Calculated properties

ordered Ba$_{0.5}$Ca$_{0.5}$AuSb in C2/m was studied in DFT-HSE06, where its theoretical energy gap equals 0.0 eV.
The (100) surface of MgAg2Cu in I4/mmm (10.0 Å film) was studied in DFT-r2SCAN, where its avg. NN distance r$_{NN}$ equals 2.745 angstrom, its distance between the top and bottom atomic planes of the slab equals 8.278 angstrom and its shortest nearest-neighbor distance equals 2.688 angstrom.